Computed values

* trigonal La$_3$In$_2$Ga (P-3m1), +1.6% biaxial strain in the (11-20) plane, other dimensions held: mBEEF N(E) within ~0.2 eV of E$_F$ 0.566 states/eV per atom
* tetragonal Sr$_2$Pd$_4$As$_3$Pb (P-4m2): optB88-vdW N(E) within ~0.2 eV of E$_F$ 0.558 states/eV per atom